First-principles data

PBEsol predicts that Co3Cu2 intermetallic [C2/m, no. 12] (-0.8% equibiaxial strain in (100)) has a mean atomic volume of 10.8 Å3/atom. PBE predicts that V5C2N3 [R-3m] has an average DOS within approximately ±0.2 eV of the Fermi level of 0.749 states/eV per atom. RPBE predicts that the ruthenium iridium niobium oxide RuIr2NbO8 [Imm2, no. 44] has an average DOS within approximately ±0.4 eV of the Fermi level of 0.409 states/eV per atom. GW (G₀W₀@PBE) gives the scandium gallium nitride ScGaN2 [P3m1, no. 156] (+3% equibiaxial strain in (11-20)) a calculated bandgap energy of 2.65 eV. r²SCAN+D3(BJ)-ATM predicts that a sheet of BN has a minimum optical phonon frequency ω_min at the Γ point (imaginary modes negative) of 828.6 cm^-1. MACE-MPA-0 (machine-learned potential) gives SnSi3CGe3 [Cm, no. 8] a minimum optical phonon frequency ω_min at the Γ point (imaginary modes negative) of 72.42 cm^-1. PBE gives SrPbSe2 [R-3m] an electron band mass of 0.21 m0. LDA gives CsPbClBr2 [P4/mmm, no. 123] a mean atomic volume of 36.9 Å3/atom. LDA predicts that ZnSiO3 [C2/m] has a compression modulus of 193 GPa. In the lab, ZnSiO3 (ilmenite) shows a bulk modulus of 216 GPa (K' assumed 4, static compression XRD). HSE06@PBE predicts that CdHgBr4 [P-4m2] (+1.5% biaxial strain in the (001) plane) has a calculated bandgap energy of 2.74 eV. PBE predicts that ZrSiO4 [P2] has a calculated direct band gap of 4.726 eV. r2SCAN predicts that Hg2Zn2SSe3 [Pm] has an electron band mass of 0.05 m0. GFN1-xTB (tight binding) gives Ga4P3N [P-43m, no. 215] a mean atomic volume of 20.1 Å3/atom. r2SCAN gives Au3Ag2In2Sn3 [Pm] (at 1.5 GPa) an average DOS within approximately ±0.2 eV of the Fermi level of 0.365 states/eV per atom. r2SCAN gives the titanium sulfide TiS [Pnma, no. 62] (in the TiSe lattice) an average DOS within approximately ±0.4 eV of the Fermi level of 0.605 states/eV per atom. SevenNet-l3i5 (machine-learned potential) gives the cobalt aluminum silicide Co4Al3Si [R3, no. 146] (-0.8% equibiaxial strain in (0001)) an E_strain of 1.495 meV per atom and an average in-plane stress (tensile positive) of -2.527 GPa.